Simulation summary

[r2SCAN meta-GGA] Fe7 Ir1 (space group I4/mmm), neutral iron-site vacancy (site 2 of 3), 32-atom simulation cell: mean outward relaxation of the nearest neighbours around the defect = -0.094 angstrom, greatest distance moved by any host atom = 0.100 angstrom
[r2SCAN meta-GGA] Au1 Mg2 Pt5 (space group Pbam), neutral gold-site vacancy, 32-atom simulation cell: mean outward relaxation of the nearest neighbours around the defect = -0.066 angstrom, greatest distance moved by any host atom = 0.183 angstrom
[r2SCAN meta-GGA] Hf1 Sc2 Zn6 (space group P6/mmm), neutral zinc-site vacancy, 27-atom simulation cell: mean outward relaxation of the nearest neighbours around the defect = 0.011 angstrom, greatest distance moved by any host atom = 0.210 angstrom
[r2SCAN meta-GGA] Nb1 Sn1 Ti1 Zn1 (space group Pmmm), neutral tin-on-zinc antisite defect, 32-atom simulation cell: mean outward relaxation of the nearest neighbours around the defect = 0.047 angstrom, greatest distance moved by any host atom = 0.109 angstrom
[r2SCAN meta-GGA] Ba1 Ga2 Mg1 Zn2 (space group P-3m1), neutral gallium-site vacancy, 24-atom simulation cell: mean outward relaxation of the nearest neighbours around the defect = 0.060 angstrom, greatest distance moved by any host atom = 0.082 angstrom
[GGA-PBEsol] B2 Ga2 In1 Sb5 (space group Cm), neutral gallium-site vacancy (site 2 of 2), 30-atom simulation cell: mean outward relaxation of the nearest neighbours around the defect = -0.395 angstrom, greatest distance moved by any host atom = 0.448 angstrom
[r2SCAN meta-GGA] Mg1 O7 Zn6 (space group Imm2), neutral oxygen-site vacancy (site 3 of 4), 28-atom simulation cell: mean outward relaxation of the nearest neighbours around the defect = -0.193 angstrom, greatest distance moved by any host atom = 0.247 angstrom
[r2SCAN meta-GGA] Al1 Zn3 (space group P4/mmm), neutral zinc-site vacancy (next to 4 Al and 8 Zn), 32-atom simulation cell: mean outward relaxation of the nearest neighbours around the defect = -0.040 angstrom, greatest distance moved by any host atom = 0.084 angstrom
[r²SCAN+rVV10] WMo3S2Te6 (space group Imm2), neutral Te vacancy (next to 3 Mo), 24-atom cell: mean outward relaxation of the nearest neighbours around the defect = 0.033 angstrom, greatest distance moved by any host atom = 0.258 angstrom
[r2SCAN meta-GGA] C1 Cu1 Mn1 Y2 (space group P4/mmm), neutral copper-site vacancy, 30-atom simulation cell (remark: not the ground state): mean outward relaxation of the nearest neighbours around the defect = 0.002 angstrom, greatest distance moved by any host atom = 0.018 angstrom
[GGA-PBEsol] RbEuS2O8 (space group C2/c), neutral O vacancy (site 2 of 4), 48-atom cell: mean outward relaxation of the nearest neighbours around the defect = 0.125 angstrom, greatest distance moved by any host atom = 0.263 angstrom
[r2SCAN meta-GGA] Ca1 Ir3 Ti2 (space group P4/mmm), neutral calcium-site vacancy, 54-atom simulation cell: mean outward relaxation of the nearest neighbours around the defect = -0.056 angstrom, greatest distance moved by any host atom = 0.255 angstrom